Simulation summary

Formula, System, Method, Remark, "Formation energy of the energetically most favourable site, charge +1 [eV]", "Minimum E_form over sites (q = -1, non-hydride structures omitted at q = -1) [eV]", Minimum formation energy across sites in the -1 charge state (O–H configuration with two electrons trapped nearby) [eV]
interstitial H in amorphous In-W oxide (In:W = 14:1), "156-atom sample no. 5, Fermi level at the conduction band minimum, against ½H2", r2SCAN, a learned potential made the glass; not checked against measurements, -1.65, 1.19, 0.40